Calculated properties

r²SCAN ΔSCF predicts that an In atom (neighbours O at 2.05, 2.11, 2.22, 2.25, 2.27 and 2.61 Å; nearest metal Zn at 3.04 Å; 2.66 Å from the defect) at interstitial H (charge +1; as a hydroxyl; nearest metals Ga at 2.4 Å, In at 2.5 Å, In at 2.7 Å, In at 2.9 Å and In at 3.0 Å) in amorphous form of InGaZnO4 (remark: not checked against measurements; a learned potential made the glass; without the cell's charged background, about 0.2 eV higher per unit of positive charge) has a ΔEB(In 3d) with respect to the pristine-film In average of 0.25 eV.
HSE06 ΔSCF on r²SCAN geometries gives a metal with a share of the trapped electrons at an O vacancy (charge 0) in a-InGaZnO (In:Ga:Zn = 4:2:3) (remark: not checked against measurements; a learned potential made the glass; some sites may ionize in a larger cell; some sites include a lasting rearrangement of the glass) a mean shift in In 3d core-electron binding energy (ΔCEBE) across the 7 sites whose first coordination shell is 5 O, measured from the In average in the defect-free film of -0.45 eV.
HSE06 ΔSCF on r²SCAN geometries gives an In atom (with a share of the trapped electrons; neighbours O at 2.13, 2.14 and 2.19 Å; nearest metal In at 3.00 Å; 2.39 Å from the defect) at interstitial H (charge -1; as a hydroxyl; nearest metals In at 2.4 Å, In at 2.5 Å, In at 2.6 Å, In at 2.7 Å and In at 2.9 Å) in a-InGaZnO (In:Ga:Zn = 10:1:1) (remark: not checked against measurements; a learned potential made the glass; the structure isn't a minimum in HSE06; it may ionize in a larger cell; metals trap two of the electrons, and in HSE06 such forms are almost never as stable as charge +1; includes a lasting rearrangement of the glass; without the cell's charged background, about 0.2 eV higher per unit of positive charge) a ΔEB(In 3d) with respect to the pristine-film In average of -0.30 eV.
LAK ΔSCF on r²SCAN geometries predicts that an In atom (with a share of the trapped electrons; neighbours O at 2.00, 2.25 and 2.39 Å; nearest metal In at 2.85 Å; 1.54 Å from the defect) at an O vacancy (charge 0; the missing O was bonded to 2 In, 1 Ga and 1 Zn; nearest metals In at 1.5 Å, In at 1.7 Å, Ga at 2.3 Å, Zn at 2.9 Å and Ga at 3.4 Å) in amorphous In-Ga-Zn oxide (In:Ga:Zn = 3:1:2) (remark: not checked against measurements; a learned potential made the glass; includes a lasting rearrangement of the glass) has a ΔEB(In 3d) with respect to the pristine-film In average of -0.22 eV.
HSE06 ΔSCF on r²SCAN geometries gives an In atom (neighbours O at 2.04, 2.20, 2.21, 2.35 and 2.43 Å; H at 1.89 Å; nearest metal Zn at 3.18 Å; 1.89 Å from the defect) at an O vacancy holding one H (charge +1; as H on metal; the missing O was bonded to 3 In and 1 Zn; nearest metals Zn at 1.6 Å, In at 2.1 Å, In at 2.6 Å, Zn at 3.0 Å and In at 3.0 Å) in a-InGaZnO (In:Ga:Zn = 5:1:3) (remark: not checked against measurements; a learned potential made the glass; without the cell's charged background, about 0.2 eV higher per unit of positive charge) a ΔEB(In 3d) with respect to the pristine-film In average of 0.13 eV.
HSE06 ΔSCF gives an In atom (bonded to 4 O at 2.00 to 2.09 Å; 3.4 Å into the amorphous In2O3 from the interface) in a stack of amorphous HfO2/amorphous In2O3 heterostructure (remark: atoms' shifts narrowly missed their lab check; one small model of the interface) a ΔEB(In 3d) referenced to the average line position inside the a-In2O3 layer of 0.20 eV.
r²SCAN ΔSCF gives an In atom (with a share of the trapped electrons; neighbours O at 2.08, 2.22, 2.26 and 2.29 Å; nearest metal In at 2.88 Å; 1.91 Å from the defect) at an O vacancy (charge 0; the missing O was bonded to 3 In and 1 Ga; nearest metals In at 1.9 Å, In at 2.2 Å, In at 2.5 Å, Ga at 3.1 Å and Ga at 3.5 Å) in amorphous InGaO_x (In/Ga = 3/1) (remark: not checked against measurements; a learned potential made the glass; it may ionize in a larger cell; includes a lasting rearrangement of the glass) a ΔEB(In 3d) with respect to the pristine-film In average of -0.52 eV.
HSE06 ΔSCF on r²SCAN geometries gives an In atom (neighbours O at 2.06, 2.10, 2.28 and 2.33 Å; H at 1.72 Å; nearest metal Zn at 3.06 Å; 1.72 Å from the defect) at an O vacancy holding two H (charge +2; as one H on metal and a hydroxyl; the missing O was bonded to 2 In and 2 Zn; nearest metals In at 2.0 Å, Zn at 2.5 Å, In at 2.8 Å, Zn at 3.1 Å and Zn at 3.5 Å) in a-InGaZnO (In:Ga:Zn = 1:1:2) (remark: not checked against measurements; a learned potential made the glass; without the cell's charged background, about 0.2 eV higher per unit of positive charge) a ΔEB(In 3d) with respect to the pristine-film In average of 0.26 eV.
HSE06 ΔSCF on r²SCAN geometries gives an In atom (neighbours O at 2.13, 2.24, 2.24, 2.24 and 2.36 Å; H at 1.78 Å; nearest metal In at 3.16 Å; 1.78 Å from the defect) at an O vacancy holding two H (charge 0; as two H on metals; the missing O was bonded to 4 In; nearest metals In at 1.8 Å, In at 2.4 Å, In at 2.5 Å, In at 3.1 Å and In at 3.7 Å) in amorphous In2O3 (remark: not checked against measurements; a learned potential made the glass) a ΔEB(In 3d) with respect to the pristine-film In average of -0.35 eV.
LAK ΔSCF on r²SCAN geometries gives an In atom (neighbours O at 2.04, 2.10, 2.11 and 2.34 Å; H at 1.87 Å; nearest metal In at 3.36 Å; 1.87 Å from the defect) at interstitial H (charge -1; as H on metal; nearest metals In at 1.9 Å, In at 2.0 Å, In at 2.7 Å, In at 2.9 Å and In at 3.4 Å) in amorphous InZnO_x (In/Zn = 5/1) (remark: not checked against measurements; a learned potential made the glass; usually not the lowest form at this charge; includes a lasting rearrangement of the glass; without the cell's charged background, about 0.2 eV higher per unit of positive charge) a ΔEB(In 3d) with respect to the pristine-film In average of -0.38 eV.
LAK ΔSCF on r²SCAN geometries predicts that an In atom (neighbours O at 2.11, 2.14, 2.14, 2.16 and 2.35 Å; nearest metal Ga at 2.97 Å; 2.27 Å from the defect) at an O vacancy (charge +2; the missing O was bonded to 1 In, 1 Ga and 1 Zn; nearest metals Zn at 1.7 Å, Ga at 2.0 Å, In at 2.3 Å, Ga at 2.6 Å and Ga at 2.8 Å) in a-InGaZnO (In:Ga:Zn = 1:3:2) (remark: not checked against measurements; a learned potential made the glass; without the cell's charged background, about 0.2 eV higher per unit of positive charge) has a ΔEB(In 3d) with respect to the pristine-film In average of 0.86 eV.
HSE06 ΔSCF on r²SCAN geometries gives an In atom (with a share of the trapped electrons; neighbours O at 2.09, 2.14, 2.17 and 2.37 Å; nearest metal Ga at 2.91 Å; 1.74 Å from the defect) at an O vacancy (charge 0; the missing O was bonded to 1 In and 2 Ga; nearest metals In at 1.7 Å, Ga at 1.8 Å, Ga at 2.5 Å, Ga at 3.3 Å and In at 3.4 Å) in amorphous In-Ga oxide (In:Ga = 2:1) (remark: not checked against measurements; a learned potential made the glass; includes a lasting rearrangement of the glass) a ΔEB(In 3d) with respect to the pristine-film In average of -0.25 eV.
r²SCAN ΔSCF predicts that an In atom (with a share of the trapped electrons; neighbours O at 2.18, 2.23, 2.25 and 2.60 Å; nearest metal In at 3.07 Å; 1.58 Å from the defect) at an O vacancy holding one H (charge -1; as H on metal; the missing O was bonded to 2 In and 1 Zn; nearest metals In at 1.6 Å, In at 1.8 Å, Zn at 2.3 Å, In at 3.2 Å and In at 3.3 Å) in amorphous InZnO_x (In/Zn = 1/1) (remark: not checked against measurements; a learned potential made the glass; the structure isn't a minimum in HSE06; it may ionize in a larger cell; metals trap two of the electrons, and in HSE06 such forms are almost never as stable as charge +1; without the cell's charged background, about 0.2 eV higher per unit of positive charge) has a ΔEB(In 3d) with respect to the pristine-film In average of -0.26 eV.
r²SCAN ΔSCF predicts that an In atom (with a share of the trapped electrons; neighbours O at 2.10, 2.16, 2.23 and 2.34 Å; nearest metal In at 2.74 Å; 4.59 Å from the defect) at interstitial H (charge -1; as a hydroxyl; nearest metals Ga at 2.5 Å, In at 2.6 Å, In at 2.7 Å, Ga at 2.8 Å and In at 3.1 Å) in a-InGaZnO (In:Ga:Zn = 4:1:1) (remark: not checked against measurements; a learned potential made the glass; metals trap two of the electrons, and in HSE06 such forms are almost never as stable as charge +1; includes a lasting rearrangement of the glass; without the cell's charged background, about 0.2 eV higher per unit of positive charge) has a ΔEB(In 3d) with respect to the pristine-film In average of -0.32 eV.
LAK ΔSCF on r²SCAN geometries gives an In atom (with a share of the trapped electrons; neighbours O at 2.10, 2.12, 2.12 and 2.64 Å; nearest metal In at 2.88 Å; 3.46 Å from the defect) at an O vacancy holding one H (charge -1; as H on metal; the missing O was bonded to 2 In, 1 Ga and 1 Zn; nearest metals Zn at 1.9 Å, In at 2.0 Å, In at 2.5 Å, Ga at 2.6 Å and Zn at 3.2 Å) in a-InGaZnO (In:Ga:Zn = 2:1:2) (remark: not checked against measurements; a learned potential made the glass; metals trap two of the electrons, and in HSE06 such forms are almost never as stable as charge +1; without the cell's charged background, about 0.2 eV higher per unit of positive charge) a ΔEB(In 3d) with respect to the pristine-film In average of -0.34 eV.
LAK ΔSCF on r²SCAN geometries predicts that an In atom (with a share of the trapped electrons; neighbours O at 2.13, 2.14, 2.25 and 2.31 Å; nearest metal In at 3.00 Å; 4.82 Å from the defect) at an O vacancy holding one H (charge -1; as H on metal; the missing O was bonded to 2 In and 2 Zn; nearest metals Zn at 1.9 Å, Zn at 2.0 Å, In at 2.2 Å, In at 2.4 Å and Zn at 3.3 Å) in amorphous In-Zn oxide (In:Zn = 1:2) (remark: not checked against measurements; a learned potential made the glass; it may ionize in a larger cell; metals trap two of the electrons, and in HSE06 such forms are almost never as stable as charge +1; without the cell's charged background, about 0.2 eV higher per unit of positive charge) has a ΔEB(In 3d) with respect to the pristine-film In average of -0.71 eV.
r²SCAN ΔSCF predicts that an In_i center in zinc-blende InP [F-43m] (charge +1, atom: In with 4 P at 2.69 to 2.70 Å and 6 In at 3.09 to 3.10 Å, part of the defect) (remark: such values missed their lab check, which had only other elements; one k-point can split like atoms by about 0.3 eV) has an In 3d core-level binding energy shift from the defect-free crystal of -0.07 eV, an initial-state In 3d binding-energy shift with respect to the pristine crystal of 0.17 eV and a ΔEB(In 3d) due to final-state effects (vs. the pristine host) of -0.24 eV.
r²SCAN ΔSCF on HSE06 geometries predicts that an In atom (bonded to 6 O at 2.09 to 2.38 Å; 6.5 Å into the amorphous InGa3Zn2O8 from the interface) in a stack of amorphous Al2O3/amorphous InGa3Zn2O8 heterostructure (remark: atoms' shifts narrowly missed their lab check; one small model of the interface) has a ΔEB(In 3d) referenced to the average line position inside the a-InGa3Zn2O8 layer of 0.35 eV.
r²SCAN ΔSCF gives an In atom (with a share of the trapped electrons; neighbours O at 2.10, 2.16, 2.21 and 2.26 Å; nearest metal Ga at 2.53 Å; 4.94 Å from the defect) at interstitial H (charge -1; as a hydroxyl; nearest metals Ga at 2.6 Å, In at 2.6 Å, In at 2.6 Å, In at 2.7 Å and In at 3.2 Å) in amorphous InGaO_x (In/Ga = 1/1) (remark: not checked against measurements; a learned potential made the glass; it may ionize in a larger cell; metals trap two of the electrons, and in HSE06 such forms are almost never as stable as charge +1; without the cell's charged background, about 0.2 eV higher per unit of positive charge) a ΔEB(In 3d) with respect to the pristine-film In average of -0.64 eV.